Task: estimate the ωB97M-V//r2SCAN+rVV10 result for the reaction Al* + 3 F* + 2 H2(g) → Al vacancy + AlH2F(g) + 2 HF(g) at a top Al atom (originally bonded to 3 O and 3 F) on fluorinated α-Al2O3 (0001) surface with an F coverage of 15.3 nm⁻² (1.37 nm² cell) (remark: r2SCAN+rVV10 missed its lab check on which materials etch).
Answer: overall reaction energy per removed atom 7.93 eV

Q: What does r2SCAN+rVV10//rev-vdW-DF2 give for CH3Cl adsorbed on the N-terminated (10-11) surface of ε-TaN (remark: the same calculation in rev-vdW-DF2 missed its lab check on binding energies)?
A: The Gibbs free energy change on adsorption (harmonic) at 200 °C and 10 Pa is -0.14 eV, the Gibbs free energy change on adsorption (harmonic) at 300 °C and 10 Pa is 0.08 eV and the Gibbs free energy change on adsorption (harmonic) at 400 °C and 10 Pa is 0.30 eV.